DFT-r2SCAN predicts that Hf2AlSi2 (space group Immm) (+1.6% biaxial strain in the (010) plane, other dimensions held) has a mean nearest-neighbour distance of 2.577 Å, a shortest Hf nearest-neighbour distance of 2.797 Å and a longest Hf bond length in the first coordination shell of 3.463 Å.
DFT-r2SCAN gives Al2 Ir2 Ni1 Pt1 (space group P4mm) (same cell size and shape as Co₂PtNiAl₂) a mean nearest-neighbour distance of 2.433 Å and an average distance from the Ir site to its first coordination shell of 2.618 Å.
DFT-r2SCAN predicts that Ge1 O4 Sn1 (space group Cmmm) (+3% biaxial strain in (001), no Poisson relaxation) has a mean nearest-neighbour distance of 1.966 Å, a shortest Ge nearest-neighbour distance of 1.946 Å and a longest Ge bond length in the first coordination shell of 1.955 Å.
DFT-r2SCAN predicts that Sc2Pb (space group P63/mmc) (on the lattice of Sc2Sn) has a mean nearest-neighbour distance of 2.965 Å and an average distance from the Pb site to its 11 nearest neighbors of 3.147 Å.
DFT-r2SCAN gives Ta2Ti2GeSi (space group P4mm) (+1.5% shear strain between [110] and [001]) a mean nearest-neighbour distance of 2.608 Å, a shortest Si nearest-neighbour distance of 2.601 Å and a longest Si bond length in the first coordination shell of 2.659 Å.
DFT-r2SCAN gives Ba1 O6 Sn1 W1 (space group P312) (same cell size and shape as BaPtWO₆) a mean nearest-neighbour distance of 2.021 Å and an average distance from the Sn site to its 6 nearest neighbors of 2.044 Å.
DFT-r2SCAN gives Ag2 Li1 Pd1 Zr8 (space group I4/mmm) ([100], [001] shear strain component = +1.5%) a mean nearest-neighbour distance of 2.955 Å, a shortest Zr nearest-neighbour distance of 2.914 Å and a longest Zr bond length in the first coordination shell of 3.254 Å.
DFT-r2SCAN gives Cu1 In1 Sc2 (space group P4/mmm) (same cell size and shape as Sc₂AuIn) a mean nearest-neighbour distance of 2.940 Å and an average distance from the Cu site to its 8 nearest neighbors of 2.862 Å.
DFT-r2SCAN gives Au2 B1 (space group P6₃/mmc) (same cell size and shape as Pt₂B) a mean nearest-neighbour distance of 2.213 Å and an average distance from the Au site to its 3 nearest neighbors of 2.213 Å.
DFT-HSE06 predicts that Mg1 S2 Te2 Zn3 (space group C2) (uniaxial [100] strain of +1.6%, laterally clamped) has a mean nearest-neighbour distance of 2.466 Å, a shortest Te nearest-neighbour distance of 2.645 Å and a longest Te bond length in the first coordination shell of 2.780 Å.
DFT-PBEsol predicts that B4 Mo1 Si1 (space group Immm) (same cell size and shape as MoAlB₄) has a mean nearest-neighbour distance of 1.899 Å and an average distance from the Si site to its 12 nearest neighbors of 2.375 Å.
DFT-HSE06 predicts that rhombohedral CsGeBr3 (space group R3m) (on the lattice of CsGeCl3) (remark: doubtful: the cell's symmetry or starting geometry may have kept it from a lower structure) has a mean nearest-neighbour distance of 2.983 Å and an average distance from the Br site to its first coordination shell of 2.756 Å.
r2SCAN+D3(BJ) gives H3 Nb2 S6 Ta1 (space group Cm) (same cell size and shape as TaNb₂Se₆H₃) a mean nearest-neighbour distance of 2.253 Å and an average distance from the S site to its 6 nearest neighbors of 2.546 Å.
DFT-r2SCAN gives Ba1 Br1 F1 (space group P6̄m2) (same cell size and shape as BaFI) a mean nearest-neighbour distance of 2.951 Å and an average distance from the Br site to its 12 nearest neighbors of 3.673 Å.
DFT-r2SCAN predicts that WSe₃ (tungsten triselenide) (space group Im3̄) (-3% biaxial strain in (001), no Poisson relaxation) has a mean nearest-neighbour distance of 2.449 Å, a shortest W nearest-neighbour distance of 2.441 Å and a longest W bond length in the first coordination shell of 2.471 Å.
DFT-r2SCAN gives AlBNP (space group P3m1) (+1.5% biaxial strain in the (0001) plane, other dimensions held) a mean nearest-neighbour distance of 1.786 Å, a shortest P nearest-neighbour distance of 1.997 Å and a longest P bond length in the first coordination shell of 1.997 Å.
DFT-r2SCAN predicts that Ga1 In3 Mg2 O8 (space group R3̄m) (-3.6% biaxial strain in (112̄0), no Poisson relaxation) has a mean nearest-neighbour distance of 1.985 Å, a shortest O nearest-neighbour distance of 1.903 Å and a longest O bond length in the first coordination shell of 2.143 Å.
DFT-r2SCAN gives CaAl2Ge2 (space group P-3m1) (on the lattice of YAl2Ge2) a mean nearest-neighbour distance of 2.635 Å and an average distance from the Ca site to its 6 nearest neighbors of 2.976 Å.
DFT-r2SCAN gives L10 CoPt (uniaxial [001] strain of +2%, laterally clamped) a mean nearest-neighbour distance of 2.674 Å, a shortest Pt nearest-neighbour distance of 2.674 Å and a longest Pt bond length in the first coordination shell of 2.682 Å.
DFT-r2SCAN gives Li2TlAs (space group Fm-3m) (on the lattice of Li2TlSb) a mean nearest-neighbour distance of 3.046 Å and an average distance from the As site to its 8 nearest neighbors of 3.046 Å.
DFT-r2SCAN predicts that chalcopyrite-type CuPN₂ (uniaxial [001] strain of +2.4%, laterally clamped) has a mean nearest-neighbour distance of 1.769 Å, a shortest N nearest-neighbour distance of 1.654 Å and a longest N bond length in the first coordination shell of 1.654 Å.
DFT-PBEsol gives Al1 H1 K1 P1 (space group P6₃mc) (same cell size and shape as RbAlPH) a mean nearest-neighbour distance of 2.114 Å and an average distance from the K site to its 3 nearest neighbors of 2.664 Å.
DFT-r2SCAN predicts that Cu2 La1 P2 Sr1 (space group P3̄m1) (same cell size and shape as SrLaPt₂P₂) has a mean nearest-neighbour distance of 2.674 Å and an average distance from the Cu site to its 3 nearest neighbors of 2.411 Å.
DFT-HSE06 predicts that Cu1 Li1 Mg1 S4 Sn1 (space group I4̄) (+3% biaxial strain in (001), no Poisson relaxation) has a mean nearest-neighbour distance of 2.420 Å, a shortest Cu nearest-neighbour distance of 2.385 Å and a longest Cu bond length in the first coordination shell of 2.385 Å.
r2SCAN+rVV10 gives Br1 Co1 F1 (space group P2₁/m) (same cell size and shape as CoFCl) a mean nearest-neighbour distance of 2.190 Å and an average distance from the Br site to its 3 nearest neighbors of 2.513 Å.
DFT-PBEsol predicts that Bi1 Ga1 S2 (space group P2/c) (same cell size and shape as AlBiS₂) has a mean nearest-neighbour distance of 2.497 Å and an average distance from the Ga site to its 6 nearest neighbors of 2.421 Å.
DFT-r2SCAN gives Co1 Mo1 Si1 (space group P6̄2m) (same cell size and shape as TiCoSi) a mean nearest-neighbour distance of 2.365 Å and an average distance from the Mo site to its 15 nearest neighbors of 2.806 Å.
DFT-r2SCAN gives Mo1 Pd1 Zr2 (space group P4/mmm) (same cell size and shape as Ti₂MoPd) a mean nearest-neighbour distance of 2.717 Å and an average distance from the Zr site to its 14 nearest neighbors of 2.909 Å.
DFT-r2SCAN predicts that Ga5 P3 Sb2 (space group R3m) (+3% biaxial strain in (112̄0), no Poisson relaxation) has a mean nearest-neighbour distance of 2.475 Å, a shortest P nearest-neighbour distance of 2.401 Å and a longest P bond length in the first coordination shell of 2.520 Å.
DFT-r2SCAN gives Ta2Nb3Mn (space group R-3m) a mean nearest-neighbour distance of 2.695 Å, a lattice parameter a of 5.442 Å, a lattice parameter c of 12.09 Å and an average distance from the Nb site to its 6 nearest neighbors of 2.665 Å.
DFT-r2SCAN predicts that Ge2 Mo1 Si2 Ti1 (space group Amm2) (uniaxial [001] strain of +2%, laterally clamped) has a mean nearest-neighbour distance of 2.674 Å, a shortest Si nearest-neighbour distance of 2.669 Å and a longest Si bond length in the first coordination shell of 2.769 Å.
DFT-r2SCAN predicts that ZrAu (space group P4/mmm) (on the lattice of TiAu) has a mean nearest-neighbour distance of 2.864 Å and an average distance from the Zr site to its 12 nearest neighbors of 2.865 Å.